Simulation summary

With DFT (LDA), we obtain for In-substituted wurtzite GaN (8.33% cation-site substitution) ((0001)-oriented film at -3% epitaxial strain, biaxial, one Ga44In4N48 special quasirandom structure, uniform switching through the hexagonal layered (h-BN-type) phase) (remark: not checked against measurements) a switching barrier of 686.9 meV per formula unit, an energy of the reversed state relative to the start, with the dopants left in place of 0.0 meV per formula unit and a spontaneous polarization (half the charge switched along c) of 147.3 μC/cm².
With HSE06 on r²SCAN+rVV10 geometries, we obtain for polar o-HfO2 with 6.25% of the cations replaced by Er and 1.56% of the O sites left vacant as compensation ((111) epitaxial film, biaxial strain of +2%, alloy modelled by one Hf30Er2O63 SQS, spatially uniform switching by oxygen transit through the metal planes, via Pbcm) (remark: not checked against measurements) a switching barrier of 202.8 meV per formula unit.
With r²SCAN+rVV10, we obtain for N-substituted o-ZrO2 (Pca2₁, polar) with N on 3.12% of anion sites and compensating vacancies on 1.56% of O sites ((001) film at +2% biaxial strain, Zr32O61N2 cell, lowest unconstrained path found for polarization reversal in 32 formula units) (remark: not checked against measurements; the path passes a structure below both polar states) a switching barrier of 18.8 meV per formula unit.
Calculations on polar orthorhombic (Pca21) ZrO2 with Ti on 12.5% of the cation sites ((111) epitaxial film, biaxial strain of +2%, alloy modelled by one Zr28Ti4O64 SQS, spatially uniform switching by oxygen transit through the metal planes, via Pbcm) with DFT (LDA) (remark: not checked against measurements; the polar phase is strongly distorted) yield a switching barrier of 126.0 meV per formula unit, an energy of the reversed state relative to the start, with the dopants left in place of 5.3 meV per formula unit and a spontaneous polarization (half the charge switched along c) of 74.7 μC/cm².
Calculations on wurtzite AlN with 8.33% of the anions replaced by As (Al48N44As4 cell relaxed to zero stress, spatially uniform P reversal passing through the layered hexagonal configuration) with DFT-r2SCAN (remark: not checked against measurements) yield a switching barrier of 370.6 meV per formula unit, an energy of the reversed state relative to the start, with the dopants left in place of 0.0 meV per formula unit and a spontaneous polarization (half the charge switched along c) of 125.3 μC/cm².
With DFT-PBEsol, we obtain for Sc,V-codoped polar orthorhombic ZrO2 (Pca2₁) with 3.12% Sc and 3.12% V on the cation sites (zero stress, single Zr30ScVO64 SQS, lowest-energy unconstrained switching path found, 32 f.u. reversed) (remark: not checked against measurements; its saddle is one of uniform reversal) a switching barrier of 22.8 meV per formula unit.
Calculations on wurtzite GaN with Ca on 8.33% of the cation sites and Ti on 8.33% of the cation sites ((0001) film at +2% biaxial strain, one quasi-random Ga40Ca4Ti4N48 cell, lowest unconstrained path found for polarization reversal in 48 formula units) with DFT-PBEsol (remark: not checked against measurements) yield a switching barrier of 77.4 meV per formula unit.
Calculations on Zn/Ge co-substituted wurtzite GaN with cation-site fractions of 12.5% Zn and 12.5% Ge (unstressed, one Ga36Zn6Ge6N48 SQS, uniform polarity inversion across the flat-layer hexagonal state) with HSE06 on r²SCAN+rVV10 geometries (remark: not checked against measurements) yield a switching barrier of 453.7 meV per formula unit.
Calculations on o-ZrO2 (Pca21) with 6.25 cation % Al filled layer by layer into adjacent cation planes stacked along [001] and compensating vacancies at 1.56% of the O positions (zero stress, Zr30Al2O63 supercell, homogeneous switching with the polar and spacer layers exchanging roles) with DFT-PBEsol (remark: not checked against measurements) yield a switching barrier of 34.7 meV per formula unit, an energy of the reversed state relative to the start, with the dopants left in place of 27.0 meV per formula unit and a spontaneous polarization (half the charge switched along c) of 44.7 μC/cm².
With DFT-PBEsol, we obtain for Zn/Sn co-substituted wurtzite AlN with cation-site fractions of 12.5% Zn and 12.5% Sn (unstressed, one Al36Zn6Sn6N48 SQS, uniform polarity inversion across the flat-layer hexagonal state) (remark: not checked against measurements) a switching barrier of 244.5 meV per formula unit, an energy of the reversed state relative to the start, with the dopants left in place of -6.3 meV per formula unit and a spontaneous polarization (half the charge switched along c) of 129.8 μC/cm².
With r²SCAN+rVV10, we obtain for polar orthorhombic (Pca21) HfO2 with Ce on 12.5% of the cation sites ((111) film, -2% biaxial strain, one Hf28Ce4O64 SQS, lowest-barrier unconstrained switching path found, 32 f.u.) (remark: not checked against measurements; the saddle is unconfirmed) a switching barrier of 34.6 meV per formula unit.
Calculations on polar o-HfO2 with 6.25% of the cations replaced by La and 1.56% of the O sites left vacant as compensation ((111) film, +1% biaxial strain, Hf30La2O63 SQS cell, homogeneous polarization switching with polar and spacer layers interchanged) with HSE06 on r²SCAN+rVV10 geometries (remark: not checked against measurements; may be too low, as this method's own top may lie elsewhere) yield a switching barrier of 48.2 meV per formula unit.